alpha-quartz SiO2 [P3221] by DFT (r2SCAN) => lowest optical phonon frequency 130 1/cm, negative-permittivity bandwidth in the 770–1250 cm⁻¹ range 151 1/cm
graftonite Fe3(PO4)2 by r²SCAN+U => lowest optical phonon frequency 65 1/cm
FeNbO4 (iron niobium oxide) [Pmmn] by r²SCAN+U => lowest optical phonon frequency 23 1/cm
Sr2TiVO6 (strontium titanium vanadium oxide) [I4/mmm] by r²SCAN+U => lowest optical phonon frequency -51 1/cm
Ca4CrV3O12 (calcium chromium vanadium oxide) [P-1] by r²SCAN+U => lowest optical phonon frequency 117 1/cm
VBO4 [P-43n] by DFT (r2SCAN) => lowest optical phonon frequency 38 1/cm, negative-permittivity bandwidth in the 770–1250 cm⁻¹ range 297 1/cm
CaSn3Te4 (calcium tin telluride) [R3m] by r²SCAN+rVV10 => lowest optical phonon frequency 26 1/cm, maximum phonon frequency ω_max at Γ (with NAC) 176 1/cm
AlW3O8 [P-1] by r²SCAN+U => lowest optical phonon frequency 104 1/cm